First-principles data

## polar orthorhombic (Pca21) ZrO2 with Lu on 6.25% of the cation sites and compensating vacancies on 1.56% of the O sites, clamped to the polar phase's (111) plane at +2% biaxial strain, in its own lowest orientation, one quasi-random Zr30Lu2O63 cell
HSE06 on r²SCAN+rVV10 geometries results
remark: not checked against measurements
calculated VBM–CBM gap (counting any defect levels): 4.94 eV

## wurtzite-structure GaN containing 16.7 at.% zinc and 16.7 at.% titanium relative to total cations, (0001) film, in-plane biaxial strain +2%, a single quasi-random Ga$_{32}$Zn$_{8}$Ti$_{8}$N$_{48}$ configuration, best (lowest) unconstrained path found for reversing P in 48 f.u.
HSE06 on r²SCAN+rVV10 geometries results
calculated VBM–CBM gap (at the transition state): 2.20 eV

## one-layer AgBiP$_{2}$S$_{6}$ sheet adopting the CuInP$_{2}$S$_{6}$ structure, P up, relaxed from a polar starting geometry
HSE06 on r²SCAN+rVV10 geometries results
remark: not checked against measurements; it has no polar well
calculated VBM–CBM gap: 2.79 eV

## rock-salt MgO with 2 Zr for Mg and 2 Mg vacancies in 16 formula units, lowest arrangement found, stress-free, space group C2/m
DD-PBE0 on r²SCAN+rVV10 geometries results
remark: not checked against measurements
calculated VBM–CBM gap: 6.68 eV

## bilayer of MoSiGeN4 (N-Si-N-Mo-N-Ge-N from the bottom) on MoSiGeN4 (N-Ge-N-Mo-N-Si-N from the bottom) in AbBcBbA BaAcAaB stacking, sites labeled bottom to top, uppercase for anions and lowercase for cations
rev-vdW-DF2 with spin-orbit coupling results
remark: not checked against measurements
calculated VBM–CBM gap: 1.31 eV

## polar orthorhombic (Pca21) ZrO2 with In on 6.25% of the cation sites and compensating vacancies on 1.56% of the O sites, (001) film at +2% biaxial strain, one quasi-random Zr30In2O63 cell, uniform polarization reversal through the tetragonal structure
HSE06 on r²SCAN+rVV10 geometries results
remark: the tetragonal structure is no minimum here, so the path may pass by others
calculated VBM–CBM gap (at the transition state): 5.02 eV

## antipolar orthorhombic (Pbca) HfO2 with La on 6.25% of the cation sites and compensating vacancies on 1.56% of the O sites, clamped to the polar phase's (111) plane at +1% biaxial strain, in its own lowest orientation, one quasi-random Hf30La2O63 cell
r2SCAN results
remark: not checked against measurements
calculated VBM–CBM gap (counting any defect levels): 4.72 eV

## rock salt-type GaN:Li,Nb (4.17% Li, 4.17% Nb, relative to all cations), zero pressure, one Ga$_{44}$Li$_{2}$Nb$_{2}$N$_{48}$ SQS
HSE06 on r²SCAN+rVV10 geometries results
remark: this method missed its lab check
calculated VBM–CBM gap (counting any defect levels): 2.10 eV

## a bilayer of PtSSe (S-Pt-Se from the bottom) on SnS2 in AbC BaC stacking, sites lettered from the bottom, anions in capitals, strained to a common lattice
LDA results
remark: not checked against measurements
calculated VBM–CBM gap: 0.43 eV

## antipolar orthorhombic (Pbca) Hf0.5Zr0.5O2 with La on 6.25% of the cation sites and Cl on 3.12% of the anion sites, stress-free, one quasi-random Hf15Zr15La2O62Cl2 cell
HSE06 on r²SCAN+rVV10 geometries results
remark: not checked against measurements
calculated VBM–CBM gap (counting any defect levels): 5.22 eV

## wurtzite-structure GaN containing 4.17 at.% zinc and 4.17 at.% germanium relative to total cations, σ = 0, Ga$_{44}$Zn$_{2}$Ge$_{2}$N$_{48}$ SQS (one configuration), lowest path found for P reversal of 48 f.u., no constraint on the path
HSE06 on r²SCAN+rVV10 geometries results
calculated VBM–CBM gap (at the transition state): 2.92 eV

## In-doped wurtzite Zn$_{0.67}$Mg$_{0.33}$O with In on 8.33% of cation sites and charge-compensating vacancies on 4.17% of cation sites, zero stress, single Zn$_{26}$Mg$_{16}$In$_{4}$O$_{48}$ SQS, homogeneous polarization switching via the nonpolar h-BN-like phase
HSE06 on r²SCAN+rVV10 geometries results
calculated VBM–CBM gap (at the transition state): 3.02 eV

## zinc blende AlN with Li on 8.33% of the cation sites and Si on 16.7% of the cation sites, stress-free, one quasi-random Al36Si8Li4N48 cell
PBEsol results
remark: the same calculation in HSE06 missed its lab check
calculated VBM–CBM gap (counting any defect levels): 0.79 eV

## tetragonal ZrO$_{2}$:S (P42/nmc), 1.56% anion-site substitution, no applied stress or strain, modeled with a Zr$_{32}$O$_{63}$S cell
HSE06 results
remark: not checked against measurements; the tetragonal cell is distorted, and is tetragonal only on average
calculated VBM–CBM gap (counting any defect levels): 4.77 eV

## antipolar orthorhombic (Pbca) Hf0.5Zr0.5O2 with N on 3.12% of the anion sites and compensating vacancies on 1.56% of the O sites, clamped to the polar phase's (001) plane at -2% biaxial strain, in its own lowest orientation, one quasi-random Hf16Zr16O61N2 cell
PBEsol results
remark: not checked against measurements
calculated VBM–CBM gap (counting any defect levels): 3.27 eV

## Pca2₁ Hf$_{0.5}$Zr$_{0.5}$O$_{2}$ with Ba on 6.25% and Nb on 12.5% of the cation sites, zero pressure, one Hf$_{13}$Zr$_{13}$Nb$_{4}$Ba$_{2}$O$_{64}$ SQS
HSE06 on r²SCAN+rVV10 geometries results
remark: not checked against measurements
calculated VBM–CBM gap (counting any defect levels): 3.94 eV